Compound, System, Theory, Remark, Initial-state O 1s core-level binding energy shift relative to the O average in the defect-free film [eV], Initial-state oxygen 1s core-electron binding energy minus that of the same atom without the defect [eV]
a-InGaZnO4 obtained at a quenching rate of 3 K ps⁻¹, "O atom (bonded to 1 In and 2 Ga; 2.71 Å from the defect) at interstitial H (charge -1; as a hydroxyl; nearest metals Zn at 2.3 Å, Ga at 2.3 Å, In at 2.5 Å, Ga at 2.8 Å and In at 2.8 Å)", r²SCAN, "not checked against measurements; a learned potential made the glass; it may ionize in a larger cell; metals trap two of the electrons, and in HSE06 such forms are almost never as stable as charge +1; without the cell's charged background, about 0.2 eV higher per unit of positive charge; with the core hole its sign may differ", -0.54, -0.09